Simulation summary

Q: What does DFT (r2SCAN) give for potassium lutetium tetrafluoride (KLuF4) (space group P21/m, no. 11)?
A: The electronic contribution to the dielectric constant from r2SCAN is 2.32.